Simulation summary

orthorhombic Mg5ZnO6 (0 1 0) surface (space group Cmmm), 6.3 Å film
functional: GGA-PBEsol
electron affinity (EA): 2.13 eV

orthorhombic ordered Zr0.5Ti0.5Si (0 1 0) surface (space group Pmc21), 10.4 Å film
functional: GGA-PBEsol
density of electronic states g(E) within roughly 0.2 eV on either side of the Fermi level: 0.747 states/eV per atom

rutile MgF2 (0 0 1) surface (space group P42/mnm), 4.6 Å film
functional: revTPSS
VBM depth below vacuum: 7.60 eV

triclinic In4Ga2P3As3 (space group P1), neutral vacancy on the indium sublattice (V_In) (site 4 of 4), 24-atom cell
functional: GGA-PBE
average displacement of first-nearest-neighbor atoms away from the defect site: -0.229 Å
largest atomic shift in the host crystal: 0.548 Å

CuPt-ordered Ga2PAs (space group R3m)
functional: PET-OMAD-S (machine-learned potential)
cell volume per atom: 21.4 Å³ per atom

Si2GeO6 (space group C2)
functional: GGA-PBEsol
electron effective mass: 0.52 m_e

ZrTiS4 (space group P-3m1), P substituting for S (next to 3 Zr), 1 in 16
functional: MACE-MPA-0+D3(BJ) (machine-learned potential)
substitutional energy: 2.36 eV

rhombohedral FeCl2 (space group R-3m), 2D form, 1 layer
functional: GGA-PBE
density of electronic states g(E) within roughly 0.2 eV on either side of the Fermi level: 0.846 states/eV per atom
DOS spin polarization near E_F: -100 %
largest on-site spin moment: 3.410 μB

Ge2SiC3 (space group Cm), In substituting for Ge (3-fold site), 1 in 12
functional: GGA-PBE
substitutional energy: 1.31 eV

TiSi, (001) surface slab, about 10 Å thick, with Cu for the outermost Si
functional: DFT-LDA
work function: 4.12 eV

In3GaSe4 (space group Pm), sheet, 1 layer
functional: PET-OMat-S+D3(BJ) (machine-learned potential)
cleavage energy E_cl: 0.31 J/m²

triclinic ordered In0.25Al0.5Ga0.25As0.75Sb0.25 (space group P1)
functional: DFT-LDA
calculated largest gap near E_F: 0.239 eV
calculated gap between the highest occupied and lowest unoccupied levels: 0.239 eV

tetragonal Co2B (space group I4/mcm), chlorine-on-boron substitution (Cl_B), 1 in 8
functional: GGA-PBE
density of electronic states g(E) within roughly 0.4 eV on either side of the Fermi level: 1.051 states/eV per atom
DOS spin polarization near E_F: -54.46 %
net spin magnetisation per cell: 15.94 μB
largest on-site spin moment: 1.056 μB

trigonal Pb3S2Se (10-10) surface (space group P-3m1), 11.0 Å film
functional: HSE03
VBM depth below vacuum: 5.08 eV

ZrTaNb2N4 (space group P3m1)
functional: r²SCAN+D3(BJ)-ATM
remark: doubtful: it includes the strain energy of another functional's geometry
formation energy from the elements: -1.47 eV atom⁻¹

orthorhombic ordered W0.5Mo0.5GeSi (space group Amm2), neutral tungsten-on-molybdenum antisite (W_Mo), 36-atom cell, from the pure elements
functional: GGA-PBEsol
remark: doubtful: it includes the strain energy of another functional's geometry
E_form: 0.56 eV

trigonal GeSi2 (11-20) surface (space group P3m1), 3.9 Å film, hydrogen-capped
functional: GGA-PBE
electron affinity (EA): 2.67 eV

thortveitite-type Sc2Si2O7 (1 1 0) surface, 15.4 Å film
functional: GGA-PBE
calculated VBM–CBM gap: 3.98 eV

BaHfCCl (space group R3m)
functional: GGA-PBE
density of electronic states g(E) within roughly 0.4 eV on either side of the Fermi level: 0.345 states/eV per atom

hexagonal MgS (10-10) surface (space group P63mc), 10.3 Å film
functional: DFT-LDA
surface energy per unit area: 0.79 J/m²

CuI (space group P4/nmm), sheet, 5 layers
functional: r²SCAN+D3(BJ)
calculated minimum vertical band gap: 2.164 eV
measured: bulk CuI (zincblende, F-43m): band gap 3.1 eV

orthorhombic PdNiGe2 (0 1 0) surface (space group Pmc21), 5.9 Å film
functional: PET-OMat-S (machine-learned potential)
surface energy per unit area: 1.26 J/m²

InSb, neutral vacancy on the antimony sublattice (V_Sb), 32-atom cell
functional: HSE06 hybrid DFT
remark: doubtful
net spin magnetisation per cell: 1 μB

LaYO3 (space group P3m1)
functional: GGA-PBEsol
a-axis lattice constant: 3.779 Å
length of lattice vector c: 5.911 Å

orthorhombic FeCoPt2 (space group Cmmm)
functional: DFT-LDA
density of electronic states g(E) within roughly 0.4 eV on either side of the Fermi level: 1.148 states/eV per atom
DOS spin polarization near E_F: -36.33 %
largest on-site spin moment: 2.780 μB

WMoS2Se2 (space group P1), neutral Se vacancy (site 2 of 4), 24-atom cell, from the pure elements
functional: DFT-LDA
remark: doubtful: it includes the strain energy of another functional's geometry
E_form: 3.17 eV

Nb2CN (space group P4/mmm)
functional: rVV10
remark: doubtful
density of electronic states g(E) within roughly 0.4 eV on either side of the Fermi level: 0.489 states/eV per atom

Al3BSb4 (space group P-43m)
functional: MACE-MPA-0 (machine-learned potential)
cell volume per atom: 27.0 Å³ per atom

4H-SnS2, 2D form, 1 layer
functional: PBE+D3(BJ)
average nearest-neighbor distance ⟨d_NN⟩: 2.583 Å
vertical height h between the lowest and highest atoms: 2.969 Å
a-axis lattice constant: 3.662 Å

TiSiC2 (space group R3m), neutral C vacancy (next to 1 Si and 3 Ti), 28-atom cell, from the pure elements
functional: GGA-PBEsol
E_form: 1.20 eV

B2 W0.5Mo0.5
functional: rev-vdW-DF2
cell volume per atom: 15.7 Å³ per atom

orthorhombic Li3PS2Se2 (space group Fmm2), neutral selenium-on-sulfur antisite (Se_S), 32-atom cell
functional: GGA-PBE
remark: doubtful: the result may have an error that comes from the set-up or the analysis
average displacement of first-nearest-neighbor atoms away from the defect site: 0.055 Å